Within r2SCAN meta-GGA, Li4Al3Ge3O12I in P-43n (remark: signs depend on the cell's orientation) is found to have a d14 coefficient of 4.2 pC/N.
HgIn4P4S in R3m was studied in r2SCAN+rVV10 and r2SCAN (remark: signs depend on the cell's orientation), where its d15 coefficient equals -2.6 pC/N, its d22 coefficient equals -0.6 pC/N, its d31 coefficient equals -0.5 pC/N and its d33 coefficient equals 2.4 pC/N.
CdIn2SiAs4 in I-42m was studied in r2SCAN+rVV10 and r2SCAN (remark: signs depend on the cell's orientation), where its d14 coefficient equals -1.9 pC/N and its d36 coefficient equals 1.9 pC/N.
C-type iron(III) metaphosphate was studied in r2SCAN+U and HSE06 (remark: signs depend on the cell's orientation), where its d11 coefficient equals -0.2 pC/N, its d12 coefficient equals -0.3 pC/N, its d13 coefficient equals 0.0 pC/N, its d15 coefficient equals -0.3 pC/N, its d24 coefficient equals 0.4 pC/N and its d26 coefficient equals 0.0 pC/N.
YSc(AsO4)2 in I-4m2 was studied in r2SCAN meta-GGA (remark: signs depend on the cell's orientation), where its d15 coefficient equals 3.7 pC/N and its d31 coefficient equals 0.0 pC/N.
ordered Mg0.5Zn0.5S in Pmn2_1 was studied in r2SCAN meta-GGA (remark: signs depend on the cell's orientation), where its d15 coefficient equals 6.1 pC/N, its d24 coefficient equals 6.8 pC/N, its d31 coefficient equals 2.4 pC/N, its d32 coefficient equals 3.6 pC/N and its d33 coefficient equals -6.2 pC/N.
Within r2SCAN+U and PBEsol+U, Ni2GaS3 in Cc (remark: signs depend on the cell's orientation) is found to have a d11 coefficient of -7.1 pC/N, a d12 coefficient of 2.8 pC/N, a d13 coefficient of 5.2 pC/N, a d15 coefficient of 7.9 pC/N, a d24 coefficient of 0.3 pC/N and a d26 coefficient of 11.3 pC/N.
Hf3Ni4Sb4 in I-42m was studied in r2SCAN meta-GGA (remark: signs depend on the cell's orientation), where its d14 coefficient equals 0.3 pC/N and its d36 coefficient equals 0.8 pC/N.
ordered Mg0.5Cd0.5S in P-4m2 was studied in r2SCAN meta-GGA (remark: signs depend on the cell's orientation), where its d15 coefficient equals -10.4 pC/N and its d31 coefficient equals -5.6 pC/N.
niocalite Ca7NbSi4O17F was studied in r2SCAN meta-GGA (remark: signs depend on the cell's orientation), where its d11 coefficient equals -2.1 pC/N, its d12 coefficient equals 2.3 pC/N, its d13 coefficient equals -0.4 pC/N, its d15 coefficient equals 15.3 pC/N, its d24 coefficient equals 0.7 pC/N and its d26 coefficient equals 2.3 pC/N.
Within r2SCAN meta-GGA, Na3VOS3 in Cmc2_1 (remark: signs depend on the cell's orientation) is found to have a d15 coefficient of 4.4 pC/N, a d24 coefficient of 10.4 pC/N, a d31 coefficient of 2.9 pC/N, a d32 coefficient of 2.7 pC/N and a d33 coefficient of -6.3 pC/N.
MgGa2TeSe3 in P1 was studied in r2SCAN+rVV10 and r2SCAN (remark: signs depend on the cell's orientation), where its d21 coefficient equals -0.1 pC/N, its d22 coefficient equals -0.1 pC/N, its d23 coefficient equals 0.2 pC/N, its d24 coefficient equals 0.2 pC/N, its d25 coefficient equals 3.4 pC/N and its d26 coefficient equals -0.9 pC/N.